First-principles data

PET-MAD-S 1.6 (machine-learned potential) gives VCuAl (P4/nmm, No. 129) a volume of 13 Å³ per atom.

r²SCAN predicts that InAl5AsSb5 (P3m1) (at 1.5 GPa) has a lowest optical phonon at the zone centre (negative if imaginary) of 31.80 cm⁻¹.

HSE predicts that Rh10SnPb (C2/m, No. 12) (+2% uniaxial strain parallel to [100]) has a density of states within about 0.4 eV of the Fermi level of 0.792 states/eV per atom, an energy relative to the unstrained cell of 3.495 meV/atom and a uniaxial stress, positive in tension of 3.946 GPa.

r²SCAN predicts that ZnCdSSe (Cm, No. 8) (ε_biax = -1% in the (001) plane) has a lowest optical phonon at the zone centre (negative if imaginary) of 39.96 cm⁻¹, a mean electronic relative permittivity of 5.891 and a long-wavelength refractive index (mean over directions) of 2.427.

HSE predicts that MnHfF6 (Fm-3m, No. 225) (remark: without LO-TO splitting) has a highest zone-center phonon frequency of 651 cm⁻¹.

TASK gives MgZrSiO5 (Cc, No. 9) (remark: doubtful) a hole mass (harmonic mean over directions) of 4.221 m_e.

HSE gives FeCu4S4 (I-42m, No. 121) (+2% uniaxial strain parallel to [001]) a volume of 17 Å³ per atom.

HISS predicts that AlPd2 (I4/mmm) (on the lattice of AlAu2) has a lowest optical phonon at the zone centre (negative if imaginary) of 92.93 cm⁻¹.

HSE06+D3(BJ) gives WMoS2Se2 (P-6m2, No. 187) a lowest optical phonon at the zone centre (negative if imaginary) of 35.23 cm⁻¹.

MS1 predicts that thortveitite-type scandium digermanate (ε_biax = -0.75% in the (100) plane) has an energy relative to the unstrained cell of 1.362 meV/atom and a mean in-plane stress, positive in tension of -1.609 GPa.

GGA-PBEsol predicts that LaYTa2O8 (P2, No. 3) (ε_biax = -1.2% in the (001) plane) has a lowest optical phonon at the zone centre (negative if imaginary) of 111.2 cm⁻¹, a mean electronic relative permittivity of 4.754 and a long-wavelength refractive index (mean over directions) of 2.180.

r²SCAN gives In2Al4P3Sb3 (P3m1, No. 156) (-3% biaxial strain parallel to (11-20), zero out-of-plane strain) an energy relative to the unstrained cell of 23.69 meV/atom and a mean in-plane stress, positive in tension of -5.011 GPa.